DFT results

Task: estimate the DFT-r2SCAN result for Y2MnIr3P4 (space group #115).
Answer: D(EF) 0.32 per eV per atom

Task: estimate the r²SCAN+rVV10 result for CuInZrTe3 (space group #63).
Answer: D(EF) 0.036 per eV per atom

Q: What does DFT-r2SCAN give for MgZnSn (space group P63mc)?
A: The D(EF) is 0.24 per eV per atom.

Task: estimate the DFT-r2SCAN result for BaPtSi3 (space group #107).
Answer: D(EF) 0.33 per eV per atom

Q: What does DFT-r2SCAN give for CrCo2Pd6 (space group Fmmm)?
A: The D(EF) is 0.67 per eV per atom.

Q: What does r²SCAN+rVV10 give for MgIn6Bi2 (space group #15)?
A: The D(EF) is 0.41 per eV per atom.

Task: estimate the DFT-r2SCAN result for Ca5In2Sb (space group #140).
Answer: D(EF) 0.68 per eV per atom

Q: What does DFT-r2SCAN give for TiV6W (space group Amm2)?
A: The D(EF) is 1.21 per eV per atom.

Task: estimate the DFT-r2SCAN result for SrMg4Au2 (space group P42/mnm).
Answer: D(EF) 0.39 per eV per atom

Q: What does DFT-r2SCAN give for CuNiSeS (space group #160)?
A: The D(EF) is 0.69 per eV per atom.

Task: estimate the DFT-r2SCAN result for Ni5Si3 (space group #193).
Answer: D(EF) 0.38 per eV per atom

Q: What does DFT-r2SCAN give for La2Pt3Ga6 (space group #189)?
A: The D(EF) is 0.47 per eV per atom.

Q: What does DFT-r2SCAN give for IrAu3Zn6 (space group P21/m)?
A: The D(EF) is 0.25 per eV per atom.

Q: What does r²SCAN+rVV10 give for Y4BTe3 (space group #65)?
A: The D(EF) is 0.29 per eV per atom.

Q: What does DFT-r2SCAN give for Sc3IrGe3 (space group #62)?
A: The D(EF) is 0.45 per eV per atom.

Task: estimate the DFT-r2SCAN result for Mg4Pd2CuAu (space group R-3m).
Answer: D(EF) 0.34 per eV per atom